DFT results

compound	system	method	remark	ionisation energy (face with the higher vacuum level before doping) [eV]	ionisation energy (face with the lower vacuum level before doping) [eV]	electron affinity (face with the higher vacuum level before doping) [eV]	electron affinity (face with the lower vacuum level before doping) [eV]	theoretical band gap (counting any surface states) [eV]
freestanding (101)-oriented tetragonal HfO2 (P42/nmc) thin film with a thickness of 6 cation layers	indexed on a 3.6 × 3.6 × 5.2 Å cell, with 2 H2O taken up on each face, doped with 2 La for Hf and 1 O vacancy per 45 Å² cell, dopants in the second cation layer at the face with the lower vacuum level before doping	one-shot HSE06 on r2SCAN+rVV10 orbitals and geometries	not checked against measurements; sensitive to the arrangement of H; the k-mesh can miss a band edge	7.71	7.42	2.24	1.96	5.5